First-principles data

| compound | case | functional | remark | log10 of the equilibrium fractional coverage by the intact molecule, ignoring reactions (250 °C) |
|---|---|---|---|---|
| OH-terminated amorphous SiO<sub>2</sub> (4.1 OH nm⁻²) | benzoic acid adsorbed, 1.45 nm² periodic slab, gas held at 10 Pa | transition-state theory on optB88-vdW//r²SCAN+rVV10 | not checked against measurements; one patch of a glass that a learned potential made; the slab has a lower form | -0.4 |